{"compound": "amorphous HfO₂ bearing 6.7 fluorine atoms per square nanometer", "system": "surface Hf atom (bonded to 5 O and F, and to Ru of the adsorbate; 3.3 Å below the adsorbate-free surface's top heavy atom) beside intact adsorbed RuCp2, adsorbed at an areal density of 0.84/nm²", "method": "r2SCAN+rVV10", "remark": "one small patch, and a learned potential made the glass; the surface is metastable, as it has a lower form", "shortest bond length Hf-O [Å]": 1.97, "longest bond length Hf-O [Å]": 2.59, "bond length Hf-F [Å]": 2.13, "bond length Hf-Ru (to the adsorbate) [Å]": 3.57}